1. tantalum pentoxide (Ta$_2$O$_5$) [Pmmn, No. 59], (010) face, t$_{film}$ = 19.5 Å: PBE (remark: doubtful: it includes the strain energy of another functional's geometry) γ$_{surf}$ 0.53 J m-2
2. rock-salt indium nitride(001) surface, t$_{film}$ = 11.8 Å: MACE-MPA-0 (machine-learned potential) γ$_{surf}$ 0.73 J m-2
3. RuO2 [Pa-3], (110) surface, 6.8 Å film: r2SCAN (remark: doubtful: it includes the strain energy of another functional's geometry) γ$_{surf}$ 1.91 J m-2
4. Sc$_2$Pb(10$\bar{1}$0) surface [P6$_3$/mmc, No. 194], t$_{film}$ = 4.4 Å: SevenNet-0 (machine-learned potential) γ$_{surf}$ 1.10 J m-2
5. Ga$_3$NSb$_2$(100) surface [I$\bar{4}$m2, No. 119], t$_{film}$ = 5.8 Å: r2SCAN γ$_{surf}$ 0.41 J m-2
6. ruthenium aluminide (RuAl) [P2$_1$3, No. 198], (001) face, t$_{film}$ = 9.5 Å: PET-OMat-S (machine-learned potential) γ$_{surf}$ 1.99 J m-2
7. Hf$_2$P$_2$S(11$\bar{2}$0) surface [P$\bar{3}$m1, No. 164], t$_{film}$ = 5.6 Å: PET-OMat-S+D3(BJ) (machine-learned potential) γ$_{surf}$ 1.08 J m-2
8. Sr$_2$MgB$_2$S$_6$(100) surface [C2/m, No. 12], t$_{film}$ = 4.8 Å: r2SCAN+SOC (remark: doubtful: it includes the strain energy of another functional's geometry) γ$_{surf}$ 0.54 J m-2
9. CuPt-ordered InGaSb$_2$(11$\bar{2}$0) surface, t$_{film}$ = 6.8 Å: MACE-MPA-0+D3(BJ) (machine-learned potential) γ$_{surf}$ 0.59 J m-2
10. Ta$_2$VC$_3$(001) surface [Immm, No. 71], t$_{film}$ = 14.0 Å: PET-OMat-S (machine-learned potential) γ$_{surf}$ 2.94 J m-2
11. Ti$_2$SiGe$_3$(001) surface [P2/c, No. 13], t$_{film}$ = 4.3 Å: PBEsol γ$_{surf}$ 1.67 J m-2
12. CsGaS$_2$-mC16(001) surface [C2/c, No. 15], t$_{film}$ = 8.3 Å: r2SCAN γ$_{surf}$ 0.44 J m-2
13. MgZnO$_2$(110) surface [P4/mmm, No. 123], t$_{film}$ = 6.4 Å: SevenNet-0 (machine-learned potential) γ$_{surf}$ 0.74 J m-2
14. GeSiN$_2$O(100) surface [P2$_1$, No. 4], t$_{film}$ = 4.8 Å: PBE+D3(BJ) (remark: doubtful: it includes the strain energy of another functional's geometry) γ$_{surf}$ 1.83 J m-2
15. NiFe(11$\bar{2}$0) surface [P$\bar{6}$m2, No. 187], t$_{film}$ = 3.7 Å: PET-OMat-S (machine-learned potential) γ$_{surf}$ 2.36 J m-2
16. MgZnSSe [P3m1], (11-20) surface, 10.1 Å film: revPBE+D3(BJ) (remark: doubtful: it includes the strain energy of another functional's geometry) γ$_{surf}$ 0.60 J m-2
17. MgZnF$_4$(100) surface [Cmmm, No. 65], t$_{film}$ = 13.4 Å: PET-MAD-S 1.6+D3(BJ) (machine-learned potential) γ$_{surf}$ 0.75 J m-2
18. CdZn$_2$O$_3$(11$\bar{2}$0) surface [P3m1, No. 156], t$_{film}$ = 8.4 Å: PBEsol+D3 (remark: doubtful: it includes the strain energy of another functional's geometry) γ$_{surf}$ 1.17 J m-2
19. cubic cadmium selenide(110) surface [F$\bar{4}$3m, No. 216], t$_{film}$ = 6.5 Å: PBE+D4 γ$_{surf}$ 0.47 J m-2
20. PtNi$_4$Al$_5$(110) surface [P4/mmm, No. 123], t$_{film}$ = 8.2 Å: PBE (remark: doubtful: it includes the strain energy of another functional's geometry) γ$_{surf}$ 1.55 J m-2
21. KSn2AsBr2(11-20) slab [#187], slab thickness = 4.2 Å: MACE-MPA-0 (machine-learned potential) γ$_{surf}$ 0.18 J m-2
22. Ti3N2 [R-3c], (0001) surface, 4.8 Å film: BLYP (remark: doubtful: it includes the strain energy of another functional's geometry) γ$_{surf}$ 2.27 J m-2
23. PtNiCuAl$_2$(11$\bar{2}$0) surface [P3m1, No. 156], t$_{film}$ = 4.1 Å: SevenNet-0 (machine-learned potential) γ$_{surf}$ 1.37 J m-2
24. B$_2$NP(11$\bar{2}$0) surface [R3m, No. 160], t$_{film}$ = 7.3 Å: MACE-MPA-0 (machine-learned potential) γ$_{surf}$ 0.68 J m-2